DFT-PBE run on orthorhombic MgZn2O3 in Cmc2_1, No. 36, 56% unlike-species pairs, Cmc21 ordering finished: mean atomic volume = 12.3 A^3/atom
DFT-PBEsol run on tetragonal NbP in I4_1md, No. 109, biaxial ε∥ = -0.5%, (001) plane finished: lowest zone-center optical phonon frequency (negative if imaginary) = 185.8 cm⁻¹
DFT-PBE run on cubic MnHg in Pm-3m, No. 221, same cell size and shape as MnZn finished: D(E) averaged from about 0.2 eV below to about 0.2 eV above EF = 0.775 states/eV per atom, Fermi velocity averaged over the Fermi surface = 2.807 10⁵ m/s, DOS spin polarization near EF = -48.03 %, largest single-site spin moment (m_max) = 2.658 μB
DFT-PBEsol run on In2GaAl3N6 in Cm, -2.25% biaxial strain in the (001) plane finished: longest N bond length in the first coordination shell = 2.150 Å, perpendicular strain ε⊥ along the (001) normal = 1.888 %